Compound	Symmetry	Case	Method	Result
MnGaGe	#129	+3.6% isotropic strain within the (001) plane	WC	energy relative to the unstrained cell 28.41 meV/atom; mean in-plane stress, positive in tension 7.661 GPa
B19 MoRh	-	(100) in-plane biaxial strain of +2%, no out-of-plane cell relaxation	SevenNet-0 (machine-learned potential)	energy relative to the unstrained cell 20.22 meV/atom; mean in-plane stress, positive in tension 10.39 GPa
NaNbO3	#99	+1.8% shear, axes [001] and [110]	SevenNet-0 (machine-learned potential)	energy relative to the unstrained cell 0.536 meV/atom; shear stress 0.736 GPa
purple plague (AuAl2)	#225	(111) in-plane biaxial strain of +2%, no out-of-plane cell relaxation	MACE-MPA-0 (machine-learned potential)	energy relative to the unstrained cell 10.87 meV/atom; mean in-plane stress, positive in tension 4.441 GPa